Simulation summary

Compound, Symmetry, Case, Theory, Remark, Result
SnSi4Ge2C, Pm, -, DFT (r2SCAN), -, D(E) averaged from about 0.2 eV below to about 0.2 eV above EF 0.103 states/eV per atom
Y2NBi, P4/nmm, biaxially strained by +2% in the (110) plane, PET-OMAD-S (machine-learned potential), -, atomic volume 23 A^3/atom
CdPdYGe2, I-4m2, -, r2SCAN+SOC, -, atomic volume 19 A^3/atom
AlAg3, Pmm2, with the lattice vectors of Ag3In, MS-B86bl, "doubtful: the cells may differ in a second way, such as a distortion that only some of them made, so their differences needn't come from the stated change", mean magnitude of the group velocity on the Fermi surface 9.835 10⁵ m/s
Mo2IrRh, P4/mmm, -, DFT (r2SCAN), -, D(E) averaged from about 0.2 eV below to about 0.2 eV above EF 0.493 states/eV per atom; mean magnitude of the group velocity on the Fermi surface 7.247 10⁵ m/s; free-carrier plasma energy averaged over all directions 7.375 eV; intraband plasma frequency ωp (E ∥ ab) 7.564 eV; ωp ∥ c 6.982 eV; (ρλ)_avg over directions 7.565 10⁻¹⁶ Ω m²
ScSbO4, P2/c, -, DFT (r2SCAN), -, lowest optical-branch frequency at the BZ center (negative for an imaginary mode) 166.1 1/cm; one-third of the trace of the high-frequency dielectric tensor 4.177; n∞ (orientational average) 2.044
CuBa2, I4/mmm, with the lattice vectors of Ba2Ag, DFT (LDA), -, D(E) averaged from about 0.2 eV below to about 0.2 eV above EF 1.088 states/eV per atom; mean magnitude of the group velocity on the Fermi surface 3.492 10⁵ m/s
CuIrSc2, Fm-3m, -, DFT (r2SCAN), -, a 6.453 angstrom; mass per unit volume 8.544 g cm⁻³; mean nearest-neighbour (NN) spacing 2.794 angstrom
SnAl4Sb2Te, I-42m, -, PBEsol+D3(BJ), -, atomic volume 29 A^3/atom
AlFeMnMo, P4mm, +3.6% biaxial (100) strain at constant perpendicular cell length, DFT-PBEsol, -, lowest optical-branch frequency at the BZ center (negative for an imaginary mode) 92.30 1/cm
NbTaHfC3, Imm2, -1% uniaxial strain parallel to [100], DFT (r2SCAN), -, lowest optical-branch frequency at the BZ center (negative for an imaginary mode) 133.1 1/cm
VTiSi2, P2/m, -, PET-OMAD-S (machine-learned potential), -, heat of formation -0.5 eV atom⁻¹